DFT results

compound; system; functional; remark; atom-averaged electrostatic potential of layer 2 minus that of layer 1 (counting from the bottom) [mV]; interlayer electron transfer from layer 1 up to layer 2 [×10¹² cm⁻²]; atom-averaged electrostatic potential of layer 3 minus that of layer 2 (counting from the bottom) [mV]; interlayer electron transfer from layer 2 up to layer 3 [×10¹² cm⁻²]; atom-averaged electrostatic potential of layer 4 minus that of layer 3 (counting from the bottom) [mV]; interlayer electron transfer from layer 3 up to layer 4 [×10¹² cm⁻²]
4 layers of GaS stacked AbbA BccB CbbC BccB (anion sites in capitals); anion positions in capital letters, lowest atomic plane first; r2SCAN+rVV10; not checked against measurements; -4.2; 0.50; 0.5; -0.01; -6.8; 0.03